Simulation summary

low-density amorphous InGaZnO4 (5.53 g/cm³), In atom (with a share of the trapped electrons; neighbours O at 2.05, 2.14 and 2.18 Å; nearest metal In at 2.93 Å; 2.65 Å from the defect) at an O vacancy holding one H (charge -1; as H on metal; the missing O was bonded to 3 In and 1 Ga; nearest metals Ga at 2.0 Å, In at 2.2 Å, In at 2.3 Å, In at 2.7 Å and In at 3.0 Å) / r2SCAN ΔSCF (remark: not checked against measurements; a learned potential made the glass; metals trap two of the electrons, and in HSE06 such forms are almost never as stable as charge +1; without the cell's charged background, about 0.2 eV higher per unit of positive charge) / In 3d binding energy relative to the average for indium in the defect-free film: -0.22 eV